According to r²SCAN with semicore states, an O atom (bonded to 2 In and 1 Ga at 1.84 to 2.12 Å) in InGaZnO4 (amorphous, low density, 5.24 g/cm³) (defect-free, melt-quenched sample 1) (remark: such values missed their lab check; a learned potential made the glass) has an oxygen-17 quadrupolar coupling C_Q of 4.46 MHz. At the rev-vdW-DF2 level, the band of the antisymmetric deformation of CH3 bonded to Si (2 modes per cell) at the reacting site after the step SiH3CH3(g) → SiH2CH3* + H* (at neighbouring atoms of two dimers in one row (bare Ge and bare Ge)) on clean Si(001)-(2×1) surface (2.4 nm² supercell) (remark: the product may have lower forms) shows a harmonic vibrational frequency (intensity-weighted average) of 1395 cm-1. According to harmonic transition-state theory on rev-vdW-DF2, the reaction Ru(Me-amd)* → Ru(CH3NC(CH3)NCH2)* + H* on Ru(10-15) (Me-amd: N,N'-dimethylacetamidinate) (remark: this method missed its lab check on barriers) has a log10 k_fwd (s⁻¹) at 200 °C of 7.8, a log10 k_fwd (s⁻¹) at 300 °C of 8.7, a log10 k_fwd (s⁻¹) at 400 °C of 9.3 and a log10 of the reverse rate constant in s⁻¹ at 300 °C, per site at unit coverages of 5.1. According to scalar-relativistic ωB97M-V, a pair of neutral I and Xe atoms in vacuum (most stable electronic state found, E = 0 for the dissociated atoms) (remark: not checked against measurements) has an interaction potential at an internuclear distance of 0.8 Å of 817.3 eV, an interaction potential at an internuclear distance of 0.9 Å of 528.7 eV, an interaction potential at an internuclear distance of 1 Å of 347.7 eV, an interaction potential at an internuclear distance of 1.1 Å of 235.6 eV, an interaction potential at an internuclear distance of 1.2 Å of 164.0 eV and an interaction potential at an internuclear distance of 1.3 Å of 116.4 eV. According to HSE06 ΔSCF on r²SCAN geometries, As on Zn's site in wurtzite ZnO (space group P63mc) (charge +1, atom: Zn with 4 O at 1.94 to 2.12 Å, 3.2 Å from the defect) (remark: such values missed their lab check, which had only other elements) has a Zn 2p binding energy shift with respect to the pristine bulk of 0.86 eV. According to HSE06//r²SCAN+rVV10, the reaction OH(surface) + 1/2 Cl2(g) → Cl(surface) + 1/2 O2(g) + 1/2 H2(g) on β-Si3N4(0001) with 6.0 OH and 6.0 NH per nm², after replacing 4.0 OH per nm² by Cl (1.50 nm² cell) (remark: not checked against measurements; the starting surface has a lower form) has an integral reaction energy at this coverage, averaged from zero coverage of 1.90 eV. According to HSE06-D3(BJ)//r²SCAN+rVV10, the reaction Ru(tmm)(CO)3 → Ru(tmm)(CO)2* + CO (Ru(tmm)(CO)3 = tricarbonyl(trimethylenemethane)ruthenium) on methylated amorphous SiO2 with 2.8 Si-CH3/nm² and 1.4 OH/nm² (model of SiOCH) (1.45 nm² surface unit cell) (remark: not checked against measurements; one patch of a glass that a learned potential made; the slab may have a lower form) has an adsorbed-product state energy with respect to the isolated reactants of 0.64 eV, an overall energy change of reaction from isolated reactants to isolated products of 1.07 eV and a gaseous product desorption energy of 0.42 eV. According to harmonic transition-state theory on RPBE//rev-vdW-DF2, the reaction SiF2N(CH3)2* → N(CH3)2* + SiF2* on Si-terminated NbSi2(10-12) has a log10 k_fwd (s⁻¹) at 200 °C of 3.9, a log10 k_fwd (s⁻¹) at 300 °C of 5.7, a log10 k_fwd (s⁻¹) at 400 °C of 6.9 and a log10 of the reverse rate constant in s⁻¹ at 300 °C, per site at unit coverages of 8.2. At the transition-state theory on r²SCAN+rVV10 level, the reaction O-[C6H11]* + Ru(EtCp)2 → O-Ru(EtCp)* + [C6H11]EtCp (Ru(EtCp)2 = bis(ethylcyclopentadienyl)ruthenium) at a full inhibitor layer of 3-hexyne (bound by hexyne + H* → C6H11*; 2.5 per nm²), less one molecule per cell, on OH-terminated amorphous HfO2 (6.7 OH nm⁻²) (10 Pa gas pressure, 1.19 nm² cell) (remark: not checked against measurements; crowded by its periodic images; one patch of a glass that a learned potential made; with estimated vibrations) shows a log10(net TOF / s⁻¹) at 150 °C, without competing reactions of -31.5, a log10(net TOF / s⁻¹) at 250 °C, without competing reactions of -25.8 and a log10(net TOF / s⁻¹) at 350 °C, without competing reactions of -22.0. At the optB88-vdW//rev-vdW-DF2 level, Ni(iPr-dad)2 adsorbed on Al/Ni-terminated NiAl(110) precovered with 12.2 Al per nm² (1.64 nm² cell, iPr-dad: 1,4-diisopropyl-1,4-diazabutadiene) (remark: the same calculation in rev-vdW-DF2 missed its lab check on clean surfaces; it binds differently on the clean surface) shows a change in adsorption energy relative to the clean surface (positive = weaker binding) of 0.01 eV. At the r²SCAN+rVV10 level, wurtzite AlN with 8.33% Mg and 8.33% Si on the cation sublattice ((0001) thin film under -1% biaxial strain, one quasirandom Al40Mg4Si4N48 supercell) (remark: this method missed its lab check) shows a high-frequency relative permittivity ε_∞ perpendicular to c of 4.19 and an ε_∞ parallel to c of 4.41. According to ωB97M-V/C-PCM//B3LYP-D4 with no outer waters and a literature proton hydration energy, the acid ionization [WF5(OH)](aq) ⇌ H⁺(aq) + [WOF5]⁻(aq) (remark: the same calculation in ωB97M-V/SMD missed its lab check) has an acidity constant pK_a at 25 °C of -20.4. At the LAK level, interstitial H in the stack Mo(110)/amorphous SiO2/Mo(110), with 1.8 additional O/nm² (7.1 Å from the outermost electrode plane at interface 1, in a-SiO2, 8.9×10¹³ cm⁻²) (remark: one site in one model; includes a wider rearrangement of the stack; only one void was searched; not checked against measurements) shows an E^f at E_F of the metal electrode, vs. H2 molecules of 0.82 eV. At the hybrid DFT (HSE06) level, H interstitial near the Si3N4–Si(001) interface (depth 7.2 Å in Si (interface 1), bonded to 2 Si in charge state +1 and to 1 Si in charge state -1) (remark: one site in one model) shows an integrated spin density in charge state 0 of 1 μ_B, a nearest-neighbor distance of the H atom, to Si, charge state 0 of 1.613 angstrom, an intrinsic atomic orbital charge, H atom, q = 0 of -0.11 e and a Hirshfeld spin population of the most spin-polarized atom, Si, charge state 0 of 0.23 μ_B. According to r²SCAN+rVV10, normal Ga-O bond near the interface of a-HfO2 on a-InGa3Zn2O8 (1.6 Å into the amorphous InGa3Zn2O8 from interface 2, total charge 0, reaction: among the atoms of Ga-O + H2, a step that breaks Ga-O, In-O, In-O, Hf-O, Hf-H and H-H and forms In-H, O-Hf and O-H) (remark: one path at one site in one model; a more direct path may be much lower; the products have a lower arrangement; not checked against measurements) has a reverse energy barrier of 0.16 eV. According to r²SCAN on r²SCAN+rVV10 geometries, a surface O atom (bonded to H and 2 Al, and to Zn of the adsorbate; donating 2 H bonds to O; level with the adsorbate-free surface's top heavy atom; one of 2 alike) beside intact adsorbed ZnCl2 on hydroxylated α-Al2O3(0001), with 15.3 bridging OH per nm² (coverage 0.73 per nm²) has a ground-state QTAIM charge of O of -1.48 e, an atoms-in-molecules (AIM) charge on O with the core vacancy present and its charge counted of -0.93 e and a spread of the O 1s initial-state shifts across like atoms (highest minus lowest) of 0.18 eV. At the optB88-vdW//rev-vdW-DF2 level, the reaction Mo(CH2CHCH2)* + O* → Mo* + CH2CH(CH2)O* on Mo(110) (remark: the same calculation in rev-vdW-DF2 missed its lab check; only an estimate, as no saddle converged) shows a reaction barrier referenced to the separately adsorbed reactants of 2.01 eV. At the ωB97X-D3(BJ) level, gaseous BCl2(OPh)⁻ (doublet, anion of: dichloro(phenoxy)borane) shows a Hirshfeld charge of the boron atom of -0.04 e, a Hirshfeld charge per Cl atom of -0.28 e, a Hirshfeld charge on the phenoxo ligand of -0.40 e, a Hirshfeld spin density on B of 0.63, a min. Hirshfeld spin on one Cl atom of 0.10 and a maximum Hirshfeld atomic spin population for Cl of 0.11. According to RPA+rSE@PBEsol//r²SCAN+rVV10, MeOH adsorbed on Si0.5Ge0.5(100)-(2×1), with one H on each dimer atom (coverage 0.82 per nm², intact) (remark: not checked against measurements; one random arrangement of the alloy) has an energy of adsorption, negative when adsorption is favorable of -0.32 eV. According to r²SCAN+rVV10, C2H6 on hydroxylated monoclinic ZrO2(-111) with 4.5 bridging OH per nm² (adsorbed as the whole molecule, 0.75 per square nanometre) (remark: not checked against measurements) has an energy of adsorption, negative when adsorption is favorable of -0.38 eV. At the DFT (r2SCAN) level, interstitial Cl in Ag (space group Fm-3m) (remark: not checked against measurements) shows a ΔE_f relative to the most stable Cl site of 1.97 eV. According to DFT (r2SCAN), Cu on the Al site in RhAl (space group Pm-3m) (remark: not checked against measurements) has a ΔE_f relative to the most stable Cu site (Rh-rich limit set by E_f = 0 for a native defect) of 0.00 eV, a ΔE_f relative to the most stable Cu site (Al-rich limit set by E_f = 0 for a native defect) of 0.76 eV and a ΔE_f relative to the most stable Cu site (midpoint chemical potentials) of 0.00 eV. According to ωB97X-D3(BJ), gaseous Si(CH3)3(NHSi(OSiH3)2(OSi(CH3)3)) has a permanent dipole moment of 1.17 D. According to rev-vdW-DF2, the surface step Al(CH3)2* + CuI* → Al(CH3)2I* + Cu* on the aluminum-terminated (001) face of θ-CuAl2 (remark: this method puts whole depositions too far uphill; the surface itself rearranges) has a reaction energy with each species adsorbed separately of 0.00 eV.